monoclinic Ga2AlAsTe3(0 1 0) slab (Cm, no. 8), 4.1 Å film
functional: DFT (PBEsol)
valence band maximum below the vacuum level: 5.50 eV

tetragonal V2Ir3Zn(1 1 0) slab (P4/mmm, no. 123), 7.9 Å film
functional: HSEsol
remark: doubtful: it includes the strain energy of another functional's geometry
surface energy: 3.06 J m-2